DFT results

(010)-oriented Sn₂Ge₃Te₅ surface in Cm, 8.5 Å film by vdW-DF-cx (remark: doubtful: it includes the strain energy of another functional's geometry) => surface energy γ 0.42 J/m2
(101̄1)-oriented Sn₄Pd₂Ir surface in R3̄m, 10.8 Å film by vdW-DF2 (remark: doubtful: it includes the strain energy of another functional's geometry) => surface energy γ 0.56 J/m2